formula, space group, case, theory, remark, result
clean Ru(0001), -, "C atom (in C6H18N3Ti; bonded to 3 H and N; C-N 1.46 Å; one of 5 alike) of the adsorbed product of the step Ti(NMe2)4 → Ti(NMe2)3* + NMe2*, adsorbed at an areal density of 0.99/nm²", PBEsol ΔSCF on r²SCAN+rVV10 geometries, not checked against measurements; the product may have lower forms, "core-level C 1s binding-energy shift (relative to C bonded to 3 H and N in gaseous Ti(NMe2)4, after adding the adsorbate-free surface's work function) -0.37 eV"
antipolar Pbca phase of HfO₂, -, "lattice-matched to the polar phase's (111) plane under +1% biaxial strain, in its own preferred orientation by energy", HSE06 on r²SCAN+rVV10 geometries, not checked against measurements, highest filled level relative to the polar Pca21 film's (aligned at the anions) -0.10 eV; lowest empty level relative to the polar Pca21 film's (aligned at the anions) -0.23 eV
gas-phase reaction SbH2Et → SbH3 + C2H4, -, -, ωB97M(2)//PBE0-D3(BJ), not checked against measurements, reaction enthalpy at 298 K 104.1 kJ/mol
reaction of Al(CH₃)₂Cl with Si₂H₆ to form Al(SiH₃)(CH₃)Cl and SiH₃CH₃ in the gas phase, -, -, CCSD(T)//ωB97X-D3(BJ), not checked against measurements, "activation enthalpy at 298 K (from separated reactants, singlet path) 145.4 kJ/mol"
clean (101̄0) surface of wurtzite ZnO, -, "N atom (in C6H18HfN3; bonded to 2 C and Hf, and to Zn of the surface; one of 2 alike) of the adsorbed product of the step Hf(NMe2)4 → Hf(NMe2)3* + NMe2*, adsorbed at an areal density of 0.75/nm²", r²SCAN on r²SCAN+rVV10 geometries, the product may have lower forms, "Bader charge of N (ground state) -1.25 e; Bader charge of N (with the core hole, counting its charge) -1.20 e; adsorbate's gain of Bader electrons with the core hole (which overstates the charge transfer) 0.27; range of the initial-state N 1s shifts over the like atoms (highest less lowest) 0.08 eV"
amorphous In-Ga oxide (In:Ga = 1:2), -, "O atom (bonded to 3 Ga at 1.82 to 1.96 Å), defect-free, quenched sample 2", r²SCAN, such values missed their lab check; a learned potential made the glass, quadrupole coupling C_Q of ¹⁷O 6.26 MHz; field-gradient asymmetry η 0.05
Σ35 (513)[11-2] symmetric tilt grain boundary in bcc Mo, -, -, r²SCAN, -, shortest Mo-Mo distance 2.38 Å
"InGaZnO₄ (amorphous, bare surface)", -, "O atom (bonded to H and C; donating an H bond to O) of intact adsorbed HCOOH, adsorbed at an areal density of 0.86/nm²", HSE06 ΔSCF on r²SCAN+rVV10 geometries, "not checked against measurements; one small patch, and a learned potential made the glass; at best metastable, as a reacted form is lower", core-level O 1s binding-energy shift (relative to O bonded to H and C in gaseous HCOOH) -0.91 eV
Cu, Fm3̄m, "Cl-P pair (Cl on Cu's site and P on Cu's site), 108-site supercell, pair separation 4.59 Å, lattice-site separation 4.37 Å, 2 common host neighbors", r²SCAN, this method missed its lab check on indium's pairs in Cu and Ag, binding energy (positive if they attract) -0.072 eV
the aqueous cleavage of the Si-F bond of Si(OSiH3)3-F (a cluster model of fluorinated SiO2) by acid hydrolysis with H3O⁺, -, "3 further explicit waters, etchant at 1 mol/L, an alternative to the lowest path found, associative path", PBE0-D3(BJ)/SMD//B3LYP-D4, "this method missed its lab check; probably too high, as the hydronium must stay beside the bond", Gibbs energy barrier at 25 °C (largest rise from the reactants or any minimum reached first) 111.3 kJ/mol
diamond cubic Si, -, "Hᵢ-Cᵢ pair, charge -1, C1 symmetry, local vibrational mode: the highest of 6, mainly a stretch of C-H", RPBE at r²SCAN's lattice, -, "harmonic wavenumber (64-site cell, one k-point) 2835 cm-1"
non-crystalline In–Ga–Zn oxide with [In]:[Ga]:[Zn] = 4:2:3, -, "In atom (bonded to 5 O; to 6 O without the defect; 2.56 Å from the defect) at an O vacancy holding two H (charge 0; as two H on metals; the missing O was bonded to 4 In; nearest metals In at 2.1 Å, In at 2.2 Å, In at 2.6 Å, In at 2.6 Å and In at 3.3 Å)", r²SCAN, not checked against measurements; a learned potential made the glass; with the core hole its sign may differ, initial-state In 1s binding-energy shift (relative to its element's mean in the defect-free film) -0.23 eV; initial-state In 1s binding-energy shift (relative to the same atom without the defect) 0.24 eV
PtH(g) + e⁻ → Pt(g) + H⁻(g), -, -, PBE0-D3(BJ)//ωB97X-D3(BJ), not checked against measurements; a ground state's spin is unsure, thermochemical threshold energy at 0 K 2.80 eV
clean (100) surface of MgO, -, "reaction Mg* + Hdmae(g) → Mg(dmae)* + H* (on O) (dmae = 2-dimethylaminoethoxide) at a top Mg atom (originally bonded to 5 O), 1.41 nm^2 surface supercell", rev-vdW-DF2//r²SCAN+rVV10, not checked against measurements, reaction energy of the ligand's uptake -0.85 eV
"a-SiO₂ of ordinary density, built by bond switching, containing one interstitial Ga atom", -, "defect charge +1, E_F at mid-gap, mean over cells (lowest-energy site in each)", r²SCAN+rVV10 on r²SCAN geometries, not checked against measurements; the glass is a bond-switching model, solution energy (against bulk Ga) 0.86 eV; solution energy (against a free Ga atom) -2.17 eV
GaN, P6₃mc, "ordered alloy with Al on 1 of 2 Ga sites, wurtzite-type, uncharged GaAlN₂ cell in space group P3m1 with full (0001) monolayers of Al, [0001] tensile loading with all other stresses relaxed to zero", r²SCAN, -, volume change (at 1% tensile strain) 0.6 %; volume change (at 2.5% tensile strain) 1.6 %; volume change (at 5% tensile strain) 3.4 %; volume change (at 7.5% tensile strain) 5.3 %; volume change (at 10% tensile strain) 7.4 %; volume change (at 12.5% tensile strain) 9.7 %
ScAl₃, Pm3̄m, v_Sc, r²SCAN + defect scattering theory, not checked against measurements, residual resistivity in the dilute limit 13.2 μΩ cm per at.%
bare hexagonal La2O3(0001), -, "surface O atom (bonded to 3 La, and to Si of the adsorbate; 0.5 Å above the adsorbate-free surface's top heavy atom) beside the adsorbed product of the step SiMe3(NMe2) → SiMe3* + NMe2*, coverage 0.83 per nm²", r²SCAN ΔSCF on r²SCAN+rVV10 geometries, "its lab check passed, but had no case like this; the substrate's O line converged slowly; the product may have lower forms", initial-state part of the O 1s shift (relative to the substrate's own line) 1.22 eV
AlMe2Cl on clean Rh(111), -, "undissociated, 1.01 molecules/nm²", r²SCAN+rVV10, "this method missed its lab check; partly dissociated, with a bond stretched by over 18%; counts from the monomer, though the vapour can be largely dimers; at best metastable, as a reacted form is lower in r2SCAN+rVV10", adsorption energy (negative if bound) -2.48 eV
the reaction NiI* → Ni* + I* on Ni-terminated δ-Ni2Si(100) (axes b < a < c), -, -, harmonic transition-state theory on rev-vdW-DF2, this method missed its lab check on barriers; no saddle was found on the path, "log10 of the forward rate constant in s⁻¹ (200 °C) 6.2; log10 of the forward rate constant in s⁻¹ (300 °C) 7.5; log10 of the forward rate constant in s⁻¹ (400 °C) 8.5; log10 of the backward rate constant in s⁻¹ (300 °C, per site at unit coverages) 9.6"
amorphous In-Ga-Zn oxide (In:Ga:Zn = 1:3:6), -, "O atom (bonded to 2 Ga and 2 Zn; 2.69 Å from the defect) at interstitial H (charge +1; as a hydroxyl; nearest metals Zn at 2.2 Å, Zn at 2.4 Å, Zn at 2.4 Å, Ga at 2.6 Å and Zn at 2.8 Å)", r²SCAN, "not checked against measurements; a learned potential made the glass; includes a lasting rearrangement of the glass; without the cell's charged background, about 0.2 eV higher per unit of positive charge; with the core hole its sign may differ", initial-state O 1s binding-energy shift (relative to its element's mean in the defect-free film) 0.33 eV; initial-state O 1s binding-energy shift (relative to the same atom without the defect) -0.16 eV
epsilon-HfH2, I4/mmm, r2SCAN structure, HSE, -, mean Fermi velocity 7.27 ×10⁵ m/s
organosilicate glass (SiCOH) with one methyl group to three Si (modelled as Si30C10O55H30), -, "reaction Si-CH3 + H2 → Si-H + CH4 of one molecule with one Si-CH3 bond, at one 1.84 Å bond picked as typical, with the attacked Si bonded to 3 O and 1 C, and the leaving C to 3 H and 1 Si at angles of 111°, 111° and 111° to the bond", r²SCAN+rVV10, the glass is a bond-switching model, "theoretical gap of the cell at Γ (before the molecule comes) 6.27 eV; theoretical gap of the cell at Γ (with the molecule beside it, before it reacts) 6.32 eV; theoretical gap of the cell at Γ (at the transition state) 4.80 eV; theoretical gap of the cell at Γ (in the product) 6.34 eV"
"V_O–Cl complex near the a-SiO₂/a-InGaZnO₄ interface, model 2", -, 0.5 Å into the a-InGaZnO₄ from interface 2, HSE, one site in one model; shallow levels aren't counted; includes a wider rearrangement of the stack, stable charge across the gap of amorphous InGaZnO4 1 e
"hydroxylated α-Al2O3(1-102), with 4.1 terminal OH and 4.1 bridging OH per nm²", -, "surface O atom (bonded to 3 Al, and to Hf of the adsorbate; 1.3 Å below the adsorbate-free surface's top heavy atom) beside the adsorbed product of the step O-H* + HfCl4 → O-HfCl3* + HCl, coverage 0.82 per nm²", PBEsol ΔSCF on r²SCAN+rVV10 geometries, "its lab check passed, but had no case like this; the product may have lower forms", "core-level O 1s binding energy (from the vacuum level of the adsorbate-free surface, calibrated to one measured line) 536.02 eV; core-level O 1s binding-energy shift (relative to the substrate's own line) 0.15 eV"
α-quartz SiO2(0001) with 9.7 geminal silanols per nm², -, "etch step (*O)SiF3 + COF2(g) → *OCOF + SiF4(g) (COF2 breaking the last Si-O back bond; once the site has reacted with 1 HF), 1.44 nm² cell", RPBE//r²SCAN+rVV10, not checked against measurements; includes a rearrangement after desorption, desorption energy of the gaseous product -1.22 eV
Re, P63/mmc, H migration by the interstitial mechanism, RPBE on rescaled r²SCAN geometries, the same calculation in r2SCAN missed its lab check on activation energies, migration barrier for diffusion in three dimensions (without zero-point energy) 0.69 eV; migration barrier for diffusion in three dimensions (with zero-point energy from r2SCAN) 0.76 eV
amorphous In-Ga oxide (In:Ga = 1:1), -, "O atom (bonded to 1 In and 3 Ga; to 3 Ga without the defect; 3.34 Å from the defect) at an O vacancy holding one H (charge -1; as H on metal; the missing O was bonded to 1 In and 2 Ga; nearest metals In at 1.5 Å, Ga at 1.7 Å, Ga at 2.7 Å, Ga at 3.5 Å and In at 3.7 Å)", r²SCAN, "such values missed their lab check; a learned potential made the glass; metals trap two of the electrons, and in HSE06 such forms are almost never as stable as charge +1", quadrupole coupling C_Q of ¹⁷O 2.09 MHz; field-gradient asymmetry η 0.56
wurtzite AlN with an Y cation site fraction of 8.33% and every dopant column along c fully occupied, -, "Al₄₄Y₄N₄₈ periodic cell, no epitaxial constraint, relaxed lattice", HSE, this method missed its lab check, theoretical band gap (counting any defect levels) 5.23 eV
(0001) LaF₃, -, "reaction LaCl* + F* + SiCl4(g) → LaCl2* + SiFCl3(g) at a top La atom (originally bonded to 9 F), 1.33 nm^2 surface supercell", ωB97M-V//r²SCAN+rVV10, not checked against measurements, reaction energy of the ligand's uptake -0.69 eV
gaseous Mo(C4H6), -, name: (butadiene)molybdenum, ωB97X-D3(BJ), a ground state's spin is unsure, zero-point energy 2.343 eV
substitutional nitrogen impurity (N_O) in amorphous In-Ga-Zn-O of composition In:Ga:Zn = 2:1:3, -, "O site, original bond lengths 1.87 Å (Ga) and 1.97, 2.02, 2.20 Å (Zn)", r²SCAN, "a learned potential made the glass; not checked against measurements, and a related check on crystals missed; a single hole may be bound too weakly; one site in one model", effective correlation energy U 0.43 eV